Calculated properties

DFT (r2SCAN) predicts that Sc3Ir2Ga (space group P4/mmm) has a calculated band gap with spin-orbit coupling of 0.00 eV. r2SCAN+rVV10 gives Y4RhTe2Se (space group P2/m) a calculated band gap with spin-orbit coupling of 0.00 eV.